First-principles data

NiPtGeO6 [P-31c], at 600 K by r²SCAN+U -> phonon frequency below which 50% of the heat is carried 71 1/cm, phonon frequency below which 90% of the heat is carried 144 1/cm